Computed values

DFT-r2SCAN gives a Ga atom (bonded to 5 O; 3.39 Å from the defect) at interstitial H (charge -1; as H on metal; nearest metals Ga at 1.6 Å, Zn at 2.3 Å, Zn at 2.5 Å, In at 3.1 Å and Ga at 3.1 Å) in amorphous phase of InGaZnO4 (270 K/ps quench) (remark: not checked against measurements; a learned potential made the glass; usually not the lowest form at this charge; without the cell's charged background, about 0.2 eV higher per unit of positive charge; with the core hole its sign may differ) an initial-state Ga 1s binding-energy shift (relative to its element's mean in the defect-free film) of -0.28 eV and an initial-state Ga 1s binding-energy shift (relative to the same atom without the defect) of -0.03 eV.